compound  space group  case  functional  lattice constant a [Å]  lattice constant c [Å]  density [g/cm³]  mean distance to the nearest neighbour [Å]
AlAsMn2Sc  I4mm  non-spin-polarized  GGA-PBEsol  3.754  10.53  5.746  2.448